Sr2SbVO6 in Fm-3m by PBEsol -> formation enthalpy -2.43 eV/atom
trigonal elemental selenium in #152 by r2SCAN+D3(BJ) -> calculated largest energy gap near the Fermi level 1.113 eV, calculated HOMO-LUMO energy gap ΔEHL 1.113 eV [experiment: band gap = 1.84 eV (gray, helical chains)]
WMoSi4 in C2/m, (100) surface, 7.9 Å film by PBEsol (remark: doubtful: it includes the strain energy of another functional's geometry) -> surface energy 2.64 J/m2
Cu2Al3 in #164, In_Cu center, 1 out of 12 by WC -> electronic density of states near the Fermi level (within about 0.4 eV) 0.307 states/eV per atom
wurtzite boron monophosphide(10-10) surface, d_slab = 13.8 Å by PBEsol -> electron affinity χ 4.54 eV
LuScAlN3 in Imm2, (010) surface, 6.8 Å film by r²SCAN -> surface energy 1.14 J/m2
diamond cubic elemental silicon(111) surface, 9.5 Å thick hydrogen-passivated film by HSE06@PBE -> calculated band-gap energy 1.75 eV [experiment: bulk Si (diamond structure, Fd-3m): band gap = 1.1 eV (0 K)]
Ga3AlN2P2 in P3m1, O substituting for N (next to 3 Al and 1 Ga), 1 in 8 by PBEsol -> ΔE_sub -1.50 eV
hexagonal pentatantalum trisilicide in #193 by PBEsol -> a 7.467 Å, c-axis lattice parameter 5.222 Å [experiment: a = 7.459, c = 5.215 Å (hexagonal, stabilized by carbon, nitrogen and boron)]
Na2CuO2(010) surface in #71, d_slab = 6.8 Å by PBE -> mean nearest-neighbour distance 2.091 Å, film thickness (nucleus to nucleus) 4.599 Å, shortest interatomic contact 1.972 Å
Sc2In2GaN5 in R3m, neutral In vacancy (site 2 of 2), 30-atom cell, from the pure elements by PBEsol -> formation energy E_f 4.51 eV
ZrSn3O8 in Fmm2 by rigid-ion Morse (force field) -> atomic volume 31.2 Å³ per atom